Calculated properties

| compound | space group | case | theory | remark | result |
|---|---|---|---|---|---|
| W<sub>2</sub>Nb<sub>2</sub>S<sub>5</sub>Se<sub>3</sub> | Pm | antimony incorporated on the selenium sublattice (site 1 of 3), sublattice concentration 1/6 | r²SCAN+D3(BJ) | - | lattice constant a 5.735 Å; lattice constant b 3.261 Å; lattice constant c 12.78 Å; mean distance from the doped site to its 3 nearest neighbours 2.865 Å; change in volume per atom 1.294 % |
| CrMn<sub>2</sub>GeN | I4/mcm | (100) facet, 7.8 Å thick layer | DFT-PBEsol | doubtful | magnetic moment 0.95 μB/atom |
| AlAgLa<sub>4</sub> | P4/mmm | (101) facet, 10.9 Å thick layer | DFT (LDA) | doubtful: it includes the strain energy of another functional's geometry | surface energy 1.04 J/m2 |
| Hf<sub>2</sub>TaS<sub>4</sub>Te<sub>2</sub> | Cm | - | optB88-vdW | - | volume 24.3 Å³/atom |
| Co<sub>3</sub>Fe<sub>2</sub>Pt<sub>4</sub>Mn | P2/m | - | DFT-PBEsol | - | magnetic moment 1.59 μB/atom |
| SnHfCd<sub>2</sub>Cu<sub>4</sub>S<sub>8</sub> | Amm2 | - | DFT-HSE06 | - | computed band gap 1.70 eV |
| InGaP2 | Cm | (010) surface, 8.0 Å film | HISS | - | electron affinity 3.81 eV |
| CuRuSr<sub>2</sub>O<sub>6</sub> | I4/m | (100) facet, 10.5 Å thick layer | DFT-PBEsol | doubtful | largest spin moment on one atom 1.075 μB |
| CdHgTe2 | P21/c | sheet, 1 layer | GAM | - | hole mass (harmonic mean over directions) 0.634 m_e |
| ZnNi<sub>14</sub>Nb | P4/mmm | neutral hydrogen interstitial defect, 32-atom supercell, elemental reference states | DFT-PBEsol | - | formation energy -0.29 eV |
| GaVHf | P4/nmm | (100) facet, 9.2 Å thick layer | r²SCAN-L | - | computed band gap 0.00 eV |
| Cu<sub>2</sub>HPS<sub>4</sub> | P1 | - | DFT-r2SCAN | - | hole mass (harmonic mean over directions) 1.186 m_e; shear modulus (Hill average) 29.58 GPa; Young's modulus (Hill average) 74.15 GPa; Poisson's ratio (Hill average) 0.253; longitudinal speed of sound in a polycrystal 5.020 km/s; transverse speed of sound in a polycrystal 2.885 km/s |